Simulation summary

- alpha-CaAlF5 (space group C2/c, no. 15): r2SCAN meta-GGA energy above hull 5 meV/atom, cohesive energy 5.46 eV/atom, density 2.94 g/cm³
- FeVCl6 (space group C2/c, no. 15): r2SCAN+U+rVV10 energy above hull 0.0 meV/atom, density 2.87 g/cm³